DFT results

compound, method, theoretical band gap less the depth of the self-trapped hole's level [eV]
β-lead difluoride, "derived from HSE06, and from the study of self-trapping (r2SCAN, with the carrier's self-interaction removed)", 2.73